Calculations on a hydrogen interstitial in a-La2Hf2O7 (average over sites, Fermi level at the valence band maximum, referenced to the H2 molecule) with DFT-HSE06 (remark: this method failed its lab check; a learned potential made the glass) yield a formation energy of the +1 charge state of -3.17 eV and a formation energy of the -1 charge state of 4.05 eV.
With a learned potential, we obtain for amorphous germanium-arsenic-tellurium (12 at.% Ge, 36 at.% As and 52 at.% Te) a density ρ of 5.196 g/cm^3, a number of atoms per unit volume of 30.667 atoms/nm³ and a mean number of nearest neighbours per atom of 2.695.